Simulation summary

1. scheelite-type BaWO4 [I41/a]: hybrid DFT (HSE06) calculated VBM–CBM gap 6.3 eV